Simulation summary

Formula; Space group; System; Method; Mn–S nearest-neighbour bond length for charge +1 [Å]; Manganese displacement from the lattice site in the +1 charge state [Å]; Mn–S nearest-neighbour bond length for charge 0 [Å]; Manganese displacement from the lattice site in the 0 charge state [Å]; Mn–S nearest-neighbour bond length for charge -1 [Å]; Manganese displacement from the lattice site in the -1 charge state [Å]
2H-molybdenum disulfide; P63/mmc, hexagonal; Mn incorporated on the Mo sublattice (MnMo); HSE06; 2.32; 0.02; 2.31; 0.11; 2.31; 0.10